G0W0@ωB97X-D3(BJ)//ωB97X-D3(BJ) gives gaseous MoPhF5 (name: pentafluoro(phenyl)molybdenum) (remark: not checked against measurements) a binding energy of occupied level 7 (counted from the highest, with levels of like energy grouped) of 14.1 eV, a binding energy of occupied level 8 (counted from the highest, with levels of like energy grouped) of 14.5 eV, a binding energy of occupied level 9 (counted from the highest, with levels of like energy grouped) of 15.0 eV, a binding energy of occupied level 10 (counted from the highest, with levels of like energy grouped) of 15.0 eV, a binding energy of occupied level 11 (counted from the highest, with levels of like energy grouped) of 15.3 eV and a binding energy of occupied level 12 (counted from the highest, with levels of like energy grouped) of 15.5 eV.

r2SCAN ΔSCF on r2SCAN+rVV10 geometries gives a C atom (bonded to 3 H and N; one of 6 alike) of intact adsorbed HfCp(NMe2)3 on adsorbate-free Al (111) facet (surface concentration Γ = 0.91 nm⁻²) (remark: its lab check passed, but had no case like this; the hole is probably overscreened in this small cell; a charge-transfer final state, so the main line may lie higher) a core-level C 1s binding energy (from the Fermi level, calibrated to one measured line) of 287.19 eV.